Calculated properties

Q: What does r²SCAN+rVV10 give for a free-standing (011) slab of polar orthorhombic (Pca21) HfO₂ with 8 cation layers (polar c axis, 1 O replaced by N on the positive surface and 1 by F on the negative surface per 37 Å² cell) (remark: not checked against measurements; the k-mesh can miss a band edge)?
A: The ionisation energy (polarization's positive face) is 5.90 eV, the ionisation energy (polarization's negative face) is 6.08 eV, the electron affinity (polarization's positive face) is 1.84 eV, the electron affinity (polarization's negative face) is 2.02 eV and the calculated band gap (counting any surface states) is 4.06 eV.

Task: estimate the r²SCAN+rVV10 result for a free-standing (011) slab of polar orthorhombic (Pca21) ZrO₂ with 8 cation layers (polar along c, each face carrying 3 × 2 F in place of 3 O per 38 Å²) (remark: not checked against measurements; the k-mesh can miss a band edge).
Answer: ionisation energy (polarization's positive face) 8.10 eV, ionisation energy (polarization's negative face) 9.83 eV, electron affinity (polarization's positive face) 4.14 eV, electron affinity (polarization's negative face) 5.87 eV and calculated band gap (counting any surface states) 3.96 eV

Task: estimate the HSE06 on r²SCAN+rVV10 geometries result for a free-standing (011) slab of polar orthorhombic (Pca21) Hf₀.₅Zr₀.₅O₂ with 8 cation layers (polar axis c, Hf and Zr in alternate planes, at -3% biaxial strain, with 1 × (OH⁻ added on the positive face and H⁺ added on the negative face) per 35 Å² cell) (remark: this method missed its lab check; sensitive to the arrangement of H; the k-mesh can miss a band edge).
Answer: ionisation energy (from the bulk band edge, polarization's positive face) 7.97 eV and ionisation energy (from the bulk band edge, polarization's negative face) 6.88 eV